When the recoil ejection of MoN from the surface of (110)-oriented molybdenum with 1.2 × 10¹⁴ nitrogen atoms/cm² added to its bare surface (kick along the outward normal to the group MoN as a whole with ligands that it shared with its neighbours, which has 10 Mo-Mo and 3 N-Mo bonds to the surface and whose Mo lies 1.10 Å below the highest atom, 0.84 nm² cell at 0 K) is calculated with DFT (r2SCAN), the mean length of the Mo-Mo bonds anchoring it to the surface, before the kick is 2.88 Å, the mean d_N-Mo to the surface prior to the kick is 2.13 Å, the d_Mo–N (intragroup, before kick) is 2.48 Å, the sum of Bader charges over the group's atoms prior to recoil is -1.00 e, the net atomic charge from Bader analysis of the Mo atom about to be kicked is 0.14 e and the avg. Bader charge (bonded Mo neighbors, pre-kick) is 0.07 e.